Computed values

HSE06+D3 run on TiO2-II (space group Pbcn) finished: calculated smallest direct gap = 4.35 eV, density = 4.46 g/cm^3 [observed: density = 4.37 g/cm³ (srilankite); TiO2 (anatase, I41/amd): smallest direct gap = 3.5 eV]
r2SCAN+rVV10 run on MgZnAsI (space group P-3m1), temperature: 300 finished: lattice contribution to the c-axis thermal conductivity at 300 K from Boltzmann transport theory at the r2SCAN level = 0.66 W/mK